At the r2SCAN meta-GGA level, SrCaH3(BH4) (P2_1/c, no. 14) shows a magnetic moment of 0.00 μB/atom.
At the r2SCAN+rVV10 level, the (0001) surface of LaMgGa (P-62m, no. 189) shows a surface energy of 1.30 J/m2.
At the r2SCAN meta-GGA level, O3-NaScO2 (R-3m, no. 166) shows a hole self-trapping energy of 0.36 eV and a depth of the self-trapped hole's level of 1.36 eV.
At the r2SCAN meta-GGA level, a neutral zinc vacancy in ZnS2 (Pa-3, no. 205) (Zn-rich) shows a formation energy of 2.38 eV.
According to r2SCAN+rVV10, Y2IrSn (Fm-3m, no. 225) has a magnetic moment of 0.00 μB/atom.
According to golden-rule ionisation rates on PBE orbitals with energies matched to HSE06, 0.7 µm of Al3InAsP3, doped to 1e15 cm⁻³ has an electrons' ionisation threshold of 3.86 eV.
According to r2SCAN meta-GGA, Na2LiAu3 (P6_3/mmc, no. 194) has a formation energy of -0.45 eV/atom.
At the r2SCAN meta-GGA level, ErRhIn5 (P4/mmm, no. 123) shows a volume of 22.5 Å³/atom.